Calculated properties

Q: What does DFT-r2SCAN give for LaFe5P3 (Cmcm)?
A: The shear elastic modulus is 64 GPa and the Young modulus is 162 GPa.